First-principles data

LDA gives CrWN2 [R3m] (spins up-up-down) a net moment of 0.07 μB per atom. TASK predicts that trigonal Sn₃V₂S₂Se₈ [#156] (on the lattice of Ta2Sn3S2Se8) has a net moment of 0.14 μB per atom. SCAN+rVV10 predicts that orthorhombic FeSr₂BaO₅ [#71] (spins alternating (001) planes) (remark: doubtful) has a net moment of 0.00 μB per atom. GGA-PBEsol gives MnRu2As [P4/mmm] (spins parallel) a net moment of 0.93 μB per atom. TM predicts that hexagonal MnMg₆As₂ [#189] has a net moment of 0.42 μB per atom. WC predicts that tetragonal Pd₄CeCa₃ [#123] has a net moment of 0.07 μB per atom. r²SCAN predicts that monoclinic TaCrMg₂N₄ [#10] (+1.5% uniaxial strain along [100], other dimensions held) has a net moment of 0.00 μB per atom. LDA gives tetragonal CoRuTa₂ [#123] a net moment of 0.00 μB per atom.